Simulation summary

compound, symmetry, method, remark, density of states within about 0.2 eV of the Fermi level [states/eV per atom]
rhombohedral Sb₂B₂N₃P, No. 160, MS-B86bl, "doubtful: the average over energy may be far from the value at the Fermi level itself, and can even change the other way", 0.256